crystal; symmetry; case; theory; remark; CQ(⁵³Cr) [MHz]
zinc-blende Si0.5Ge0.5; #216; Cr interstitial defect, an ordered alloy, charge +1, spin 5/2, about Td symmetry, nucleus: Cr with 4 Si at 2.51 Å and 6 Ge at 2.81 to 2.82 Å, part of the defect and with the most spin; DFT-HSE06; not checked against measurements; 0.00
tetragonal SrTiO3; -; Cr incorporated on the Ti sublattice, charge -1, spin 3/2, about C1 symmetry, nucleus: Cr with 6 O at 1.97 to 1.99 Å, part of the defect and with the most spin; r2SCAN on HSE06 geometries; "not checked against measurements; some of the distortion may be the host's own; its structure isn't quite that of the measured centre"; 0.66